RPBE//r²SCAN+rVV10 run on Ge(110) with one H bonded to every outermost Ge atom, etch step (*Ge)(*GeH)GeBr2 + Br(g) → (*GeH)GeBr3 + *Ge• (Br• breaking the Ge-Ge back bond; once the site has reacted with 1 HBr), surface area of 1.36 nm² per cell (remark: not checked against measurements; without the halogen atom's spin-orbit coupling) finished: reaction energy (from the separated reactants to the product) = -2.40 eV
HSE06 ΔSCF run on amorphous HfO2/amorphous InGaZn4O7 heterostructure, O atom (bonded to 3 Zn at 1.91 to 2.21 Å and 1 In at 2.17 Å; 3.7 Å from the defect's centre; 2.8 Å into the amorphous InGaZn4O7 from the interface) at an O vacancy with added 2 H (charge +2; 1.4 Å into the amorphous InGaZn4O7 from the interface) in a stack (remark: atoms' shifts narrowly missed their lab check; one small model of the interface; includes a wider rearrangement of the stack; atoms move off their sites) finished: core-level O 1s binding-energy shift (relative to the same atom without the defect) = 0.23 eV